{"compound": "low-density amorphous structure of InGaZnO4 at 5.24 grams per cubic centimetre", "system": "O atom (bonded to 3 Ga; to 2 Ga and 1 Zn without the defect; 1.89 Å from the defect) at an O vacancy (charge +2; the missing O was bonded to 1 In and 2 Ga; nearest metals Ga at 1.9 Å, Ga at 2.0 Å, In at 2.6 Å, In at 3.0 Å and Zn at 3.5 Å)", "method": "r²SCAN", "remark": "such values missed their lab check; a learned potential made the glass", "¹⁷O quadrupole coupling constant (C_Q) [MHz]": 5.58, "EFG asymmetry parameter η": 0.28}